Calculated properties

r2SCAN+rVV10//rev-vdW-DF2 gives Ru(CO)* → Ru* + CO* on the Ru(10-11) surface (remark: this method puts whole depositions too far uphill) an energy change of the surface reaction, each species adsorbed on its own of -0.01 eV.
r2SCAN+rVV10 with its own Born charges and ε∞ predicts that perovskite SrHfO3 ((001) film at -1% biaxial strain, space group P21/m, pseudocubic axes a ≤ b, single domain at 0 K and fixed strain) (remark: not checked against measurements) has a zero-frequency relative permittivity along a of 23.4, a static permittivity εb of 24.7 and a static permittivity εc of 28.1.